First-principles data

According to r2SCAN+rVV10, the (010) surface of ZrGe8Si3Se24 (P1) (remark: perhaps lowered by a distortion) has a specific surface energy of 0.55 J m⁻². At the DFT-r2SCAN level, a (3 3 1)-oriented surface of half-Heusler ScPtSb (F4̄3m, cubic) (remark: may be polar) shows a specific surface energy of 1.49 J m⁻². At the vdW-DF3-opt2 level, W₃Se₂S₄ (Cm, monoclinic) shows an energy of exfoliation of 23.3 meV/Å². According to DFT-r2SCAN, Sr₃SnO (P6₃/mmc, hexagonal) has a total magnetic moment per atom of 0.00 μB per atom. At the HSE06 fit to orders level, CuGa₂O₄ (P2₁/m, monoclinic) (transition: Néel) shows a mean-field T_N from exchange constants fitted to magnetic orderings in HSE06 of 40 K, a HSE06 Weiss constant from a fit to ordered spin states of 11 K, a magnon bandwidth from HSE06 energy mapping of 35 meV and a HSE06 magnon velocity vm by the energy-mapping method of 5.7 km/s. According to DFT-r2SCAN, W₅TcAs₁₂ (P1̄, triclinic) has a bulk elastic modulus of 156 GPa. According to DFT-r2SCAN, Li₄CaMg₂Si₂N₆ (C2/m, monoclinic) has a volume of 10.1 Å3/atom. According to DFT-r2SCAN, a (0 0 1)-oriented surface of Ag₄₇SbS₂₄ (Amm2, orthorhombic) (another cut) has a specific surface energy of 0.27 J m⁻². At the DFT-r2SCAN level, Cu₈Sn (I4/mmm, tetragonal) shows a total magnetic moment per atom of 0.00 μB per atom. At the a hydrogen-like model (on r2SCAN's band mass) level, a P monovacancy in KMg₄P₃ (R3̄m, rhombohedral) (remark: a hydrogen-like estimate) shows a donor ionisation energy EC − ED calculated with DD-RSH-CAM of 0.04 eV. At the DFT-r2SCAN level, GdGa₁₈B₅N₂₄ (P1, triclinic) shows a density ρ of 5.81 g/cm3, a decomposition energy (negative if stable) of 211 meV per atom and a cohesive energy of the solid of 4.83 eV/atom. At the r2SCAN+U level, CuBe3AlO5 (P63mc) shows a density ρ of 4.09 g/cm3 and a decomposition energy (negative if stable) of 11 meV per atom.